strontium stannate (No. 11), neutral O vacancy defect (site 1 of 3), 30-atom cell, from the pure elements by PBEsol+D3(BJ) (remark: doubtful: it includes the strain energy of another functional's geometry) -> defect formation energy 2.73 eV